Formula & Symmetry & Case & Method & Remark & Result \\
\hline
boron nitride & P-6m2, #187 & ultrathin sheet, 1 ML & GLLB-SC & - & harmonic mean of the directional hole effective masses 0.776 m_e \\
KNaNiF6 & F-43m & - & DFT (PBE) & doubtful & harmonic mean of the directional hole effective masses 6.579 m_e \\
Ge5STe4 & Cm & - & DFT (PBEsol) & doubtful & harmonic mean of the directional hole effective masses 0.070 m_e \\
MgZnSi2P4 & P21, #4 & - & r2SCAN meta-GGA & - & harmonic mean of the directional hole effective masses 0.411 m_e \\
CdMgZn2Se4 & P-42m, #111 & - & DFT (PBE) & - & harmonic mean of the directional hole effective masses 0.277 m_e; isotropic shear modulus μ (Hill approximation) 20.09 GPa; modulus of elasticity (Hill average) 53.25 GPa; frequency of the highest optical mode at Γ in the computed cell 284.2 cm-1; alloy formation enthalpy from the P-43m parent compounds CdZn3Se4 and CdMg3Se4 5.059 meV/atom; νH 0.325 \\
Y4HfZr3O14 & R-3m, #166 & - & DFT (PBE) & doubtful & harmonic mean of the directional hole effective masses 0.824 m_e \\
Hf3ZrN4Cl4 & Cm, #8 & - & PBE+D3(BJ) & - & harmonic mean of the directional hole effective masses 0.975 m_e \\
Mg2SnSiN4 & I-4, #82 & - & DFT (PBEsol) & - & harmonic mean of the directional hole effective masses 1.062 m_e; isotropic shear modulus μ (Hill approximation) 76.65 GPa; modulus of elasticity (Hill average) 196.9 GPa; second-order elastic constant C11 226.7 GPa; second-order elastic constant C12 103.3 GPa \\
LuScTaNbO8 & P2, #3 & - & DFT (PBEsol) & doubtful & harmonic mean of the directional hole effective masses 2.181 m_e \\
Sc4AlInN6 & Cm & - & DFT (PBEsol) & - & harmonic mean of the directional hole effective masses 0.466 m_e; alloy formation enthalpy from the C2/m parent compounds Sc2AlN3 and Sc2InN3 4.391 meV/atom \\
ZrSSe & P3m1 & sheet, 2 layers & r²SCAN+D3(BJ) & - & harmonic mean of the directional hole effective masses 0.239 m_e \\
Al3InSb3As & R3m & - & r2SCAN meta-GGA & - & harmonic mean of the directional hole effective masses 0.193 m_e \\
GeBiSbTe4 & R3m, #160 & - & r²SCAN+rVV10 & doubtful: the gap is so narrow that the bands may be inverted & harmonic mean of the directional hole effective masses 0.350 m_e \\
TaNbP2O10 & P4mm & - & DFT (PBE) & doubtful & harmonic mean of the directional hole effective masses 2.066 m_e \\
YSc4AlN6 & C2/m, #12 & - & DFT (PBE) & doubtful: the gap is so narrow that the bands may be inverted & harmonic mean of the directional hole effective masses 0.386 m_e \\
Zn2TeSe & Cm, #8 & - & PBE+U & - & harmonic mean of the directional hole effective masses 0.253 m_e \\
β-GaS & P63/mmc & sheet, 2 layers & revPBE+D3(BJ) & doubtful & harmonic mean of the directional hole effective masses 4.807 m_e \\
Sr2Bi2O4BrCl & Amm2 & - & DFT (PBE) & - & harmonic mean of the directional hole effective masses 2.857 m_e; frequency of the highest optical mode at Γ in the computed cell 535.5 cm-1; alloy formation enthalpy from the Cmcm parent compounds SrBiO2Br and SrBiO2Cl 1.722 meV/atom \\
germanium arsenide & - & ultrathin sheet & GLLB-SC & - & harmonic mean of the directional hole effective masses 0.360 m_e \\
V4Fe4Bi3As & P-43m & - & DFT (PBEsol) & doubtful: the gap is so narrow that the bands may be inverted & harmonic mean of the directional hole effective masses 1.016 m_e \\
Sn2Ge6S3Se5 & Pm, #6 & ultrathin sheet, 1 ML & DFT-LDA & - & harmonic mean of the directional hole effective masses 0.224 m_e \\
Hf2Ge3SiN8 & R-3m, #166 & - & DFT (PBEsol) & - & harmonic mean of the directional hole effective masses 0.816 m_e \\
1T-hafnium disulfide & - & ultrathin sheet, 3-layer & DFT (PBE) & - & harmonic mean of the directional hole effective masses 0.266 m_e \\
W2Mo2SeSTe6 & Pm, #6 & - & rev-vdW-DF2 & - & harmonic mean of the directional hole effective masses 2.636 m_e; alloy formation enthalpy from the Pm parent compounds WMoSeTe3 and WMoSTe3 -2.122 meV/atom \\
CuGaSeTe & Cc, #9 & - & DFT (PBEsol) & doubtful: the gap is so narrow that the bands may be inverted & harmonic mean of the directional hole effective masses 0.087 m_e \\
Ag2MgC2O6 & P-1, #2 & - & DFT (PBEsol) & doubtful & harmonic mean of the directional hole effective masses 4.348 m_e \\
Ti2SiGeO8 & Immm, #71 & - & DFT (PBEsol) & - & harmonic mean of the directional hole effective masses 1.704 m_e; isotropic shear modulus μ (Hill approximation) 132.8 GPa; modulus of elasticity (Hill average) 336.5 GPa; frequency of the highest optical mode at Γ in the computed cell 824.4 cm-1; alloy formation enthalpy from the Cmmm parent compounds TiGeO4 and TiSiO4 2.520 meV/atom; νH 0.266 \\
Ag8SO3 & F-43m, #216 & - & PBE+D3(BJ) & - & harmonic mean of the directional hole effective masses 0.469 m_e \\
WMoSSe3 & Pmn21, #31 & ultrathin sheet, 1 ML & DFT-LDA & - & harmonic mean of the directional hole effective masses 0.554 m_e \\
Li2GeSe3 & Cc, #9 & - & DFT (PBE) & - & harmonic mean of the directional hole effective masses 0.575 m_e \\
Pt4SeS3Te4 & - & ultrathin sheet & GLLB-SC & - & harmonic mean of the directional hole effective masses 1.022 m_e \\
Na2TaNbO6 & R3, #146 & - & DFT-LDA & doubtful & harmonic mean of the directional hole effective masses 4.707 m_e \\